With PBE0-D3(BJ)/SMD//B3LYP-D4, we obtain for the aqueous cleavage of the Si-Si bond of SiF-Si across the dimer of a nine-atom cage cut from Si(100) and capped with H (a cluster model of silicon) by water (in neat water with 3 additional explicit waters, associative route) (remark: this method missed its lab check; the change with temperature is unreliable) a log10 of the Eyring rate constant per bond (s⁻¹) in pure water at 80 °C of 0.8 and a log10 of the Eyring rate constant per bond (s⁻¹) in pure water at 160 °C of 1.3. With LC-ωPBE-D3(BJ)/SMD//B3LYP-D4, we obtain for the aqueous cleavage of the Si-N bond of Si(NH2)F2-N(SiH3)2 (a cluster model of silicon nitride) by F⁻ (3 further explicit waters, etchant at 1 mol/L, associative path) (remark: this method missed its lab check; probably overstates the barrier, as another protonated group would leave first; ωB97M-V's Si-N barriers are far below those from measured etch rates) a log10 of the pseudo-first-order Eyring rate constant per bond in s⁻¹ at 25 °C and 1 mol/L etchant of 0.6. With LC-ωPBE-D3(BJ)/SMD//B3LYP-D4, we obtain for the aqueous reaction in which F⁻ breaks the Ge-Ge bond of the Ge model cluster Ge(GeH3)(OH)2-GeH3 (1 M etchant, 2 more waters treated explicitly, associative channel) (remark: this method missed its lab check; the change with temperature is unreliable; ωB97M-V's barriers for Ge and SiGe are far above those from measured etch rates) a log10 of the pseudo-first-order Eyring rate constant per bond in s⁻¹ at 80 °C and 1 mol/L etchant of -6.2. With ωB97M-V/C-PCM//B3LYP-D4, we obtain for the aqueous cleavage of the Si-C bond of SiF3-C2H5 (a cluster model of a low-k film, as made or after a plasma) by acid hydrolysis with H3O⁺ (3 further explicit waters, etchant at 1 mol/L, associative path) (remark: this method missed its lab check; the change with temperature is unreliable; probably too high, as the hydronium must stay beside the bond) a log10 of the pseudo-first-order Eyring rate constant per bond in s⁻¹ at 80 °C and 1 mol/L etchant of -17.9 and a log10 of the pseudo-first-order Eyring rate constant per bond in s⁻¹ at 160 °C and 1 mol/L etchant of -14.3. With PBE0-D3(BJ)/SMD//B3LYP-D4, we obtain for the aqueous cleavage of the Si-O bond of Si(OSiH3)F2-OSiH3 (a cluster model of SiO2) by water (4 further explicit waters, in pure water, associative path) (remark: this method missed its lab check; the change with temperature is unreliable) a log10 of the Eyring rate constant per bond (s⁻¹) in pure water at 80 °C of 3.9 and a log10 of the Eyring rate constant per bond (s⁻¹) in pure water at 160 °C of 3.7. With ωB97M-V/C-PCM//B3LYP-D4, we obtain for neutral Ge–Si bond hydrolysis in GeH2(SiH3)–SiH3 (SiGe cluster model) in water (1 M etchant, no further explicit water, direct path not via an adduct) (remark: this method missed its lab check; the change with temperature is unreliable; ωB97M-V's barriers for Ge and SiGe are far above those from measured etch rates) a log10 of the Eyring rate constant per bond (s⁻¹) in pure water at 80 °C of -20.3 and a log10 of the Eyring rate constant per bond (s⁻¹) in pure water at 160 °C of -14.8. Calculations on the aqueous cleavage of the B-O bond of B(OH)2-OSi(OH)3 (a cluster model of borosilicate glass) by HF (4 further explicit waters, etchant at 1 mol/L, associative path) with PBE0-D3(BJ)/SMD//B3LYP-D4 (remark: this method missed its lab check; the change with temperature is unreliable) yield a log10 of the pseudo-first-order Eyring rate constant per bond in s⁻¹ at 80 °C and 1 mol/L etchant of 3.9. With r²SCAN-D4/SMD//B3LYP-D4, we obtain for the aqueous cleavage of the In-O bond of In(OH)F(H2O)-OIn(OH)2(H2O) (a cluster model of In2O3) by HF2⁻ (3 further explicit waters, etchant at 1 mol/L, a path on which the metal first binds the new group) (remark: this method missed its lab check; the change with temperature is unreliable; the metal has fewer neighbors than in many solids, so may react far more easily than its film; the metal may hold too few waters; ωB97M-V's barriers on metals are below measured ones; forms with a further bridge, which can be much lower, were left out) a log10 of the pseudo-first-order Eyring rate constant per bond in s⁻¹ at 80 °C and 1 mol/L etchant of 6.7.